HSEsol predicts that K3TaSe3S (space group Cm) has a calculated smallest direct gap of 3.589 eV and a hole mass (harmonic mean over directions) of 1.284 m_e.
vdW-DF3-opt2 predicts that Rb4TeSe (space group No. 123) has a calculated smallest direct gap of 1.649 eV.